Simulation summary

Calculations on NiPt3 in P6_3/mmc, no. 194 with r2SCAN meta-GGA yield a density of 18.5 g/cm³.

Calculations on KCuUSe3 in Cmcm, no. 63 with r²SCAN+rVV10 yield a density of 6.14 g/cm³.

Calculations on LiCaCoF6 in C2/c, no. 15 with r²SCAN+U (remark: elastically unstable) yield a density of 3.33 g/cm³.

Measurements on Ba (bcc, Im-3m) find a density of 3.59 g/cm³ (293 K, X-ray diffraction). Calculations on Ba in Cmcm with r2SCAN meta-GGA yield a density of 3.45 g/cm³.

Calculations on CaGeVO5 in C2/c, no. 15 with r²SCAN+U (remark: elastically unstable) yield a density of 4.28 g/cm³.

With r2SCAN meta-GGA, we obtain for Sr2PtZn4Ga3 in P-4m2, no. 115 a density of 7.00 g/cm³.

With r2SCAN meta-GGA, we obtain for Sc2AgAu2Zn3 in P-4m2 a density of 9.65 g/cm³.

Calculations on Ba3NdRu2O9 in P6_3/mmc, no. 194 with r2SCAN meta-GGA yield a density of 6.55 g/cm³.

When W18O49 (P2/m) is measured, the density is 7.78 g/cm³ (γ, theoretical (X-ray) density). Calculations on γ-tungsten oxide (W18O49) with r²SCAN+U yield a density of 7.66 g/cm³.

Calculations on ZnPdF5 in C2/c with r2SCAN meta-GGA yield a density of 4.61 g/cm³.

Calculations on Ba4InSn in C2/c with r2SCAN meta-GGA yield a density of 4.36 g/cm³.

With r²SCAN+rVV10, we obtain for C4H6AgN3 in I-42d, no. 122 a density of 2.50 g/cm³.

Calculations on Ba3Ag in Cmcm with r2SCAN meta-GGA yield a density of 4.29 g/cm³.

Calculations on CoPd5 in R32, no. 155 with r2SCAN meta-GGA yield a density of 11.2 g/cm³.

Calculations on BaLaAuSeS2 in Cmcm, no. 63 with r²SCAN+rVV10 (remark: elastically unstable) yield a density of 6.34 g/cm³.

Calculations on CeZn2Al2 in I4/mmm, no. 139 with r2SCAN meta-GGA yield a density of 5.62 g/cm³.

Calculations on Sn3SeS2 in Immm, no. 71 with r²SCAN+rVV10 yield a density of 5.52 g/cm³.

With r2SCAN meta-GGA, we obtain for ordered SrAg2Sn1.5Ge0.5 in P-4m2, no. 115 a density of 6.96 g/cm³.

Calculations on Sr4PdGa in C2/c, no. 15 with r2SCAN meta-GGA yield a density of 3.97 g/cm³.

Calculations on Cu3Pt4O12 in Im-3 with r2SCAN meta-GGA yield a density of 9.47 g/cm³.

Calculations on K2CaUSe4 in P2/m with r²SCAN+rVV10 yield a density of 4.74 g/cm³.

Calculations on InVMo2O8 in P-3m1, no. 164 with r²SCAN+U yield a density of 3.96 g/cm³.

Calculations on Ba2Pd6InSi in R-3m, no. 166 with r2SCAN meta-GGA yield a density of 7.77 g/cm³.

With r2SCAN meta-GGA, we obtain for SrSnSiS4 in P2_1/m, no. 11 a density of 3.52 g/cm³.

Calculations on Ti2Nb10InSn3 in Pmmm, no. 47 with r2SCAN meta-GGA yield a density of 8.37 g/cm³.

Calculations on ScSnF5 in C2/c, no. 15 with r2SCAN meta-GGA yield a density of 3.81 g/cm³.

With r2SCAN meta-GGA, we obtain for NiNbON in P4/nmm, no. 129 a density of 8.03 g/cm³.

Calculations on ErGa6 in P4/nbm with r2SCAN meta-GGA yield a density of 7.49 g/cm³.

Calculations on AlSbTe3 in P2_1/m, no. 11 with r²SCAN+rVV10 (remark: elastically unstable) yield a density of 4.98 g/cm³.

Calculations on AgHgBr3 in Cmc21 with r²SCAN+rVV10 (remark: elastically unstable) yield a density of 6.25 g/cm³.

Calculations on SrCaTiO4 in I4mm, no. 107 with r2SCAN meta-GGA yield a density of 4.37 g/cm³.

With r2SCAN meta-GGA, we obtain for ScZrAl2 in P4/mmm, no. 123 a density of 4.09 g/cm³.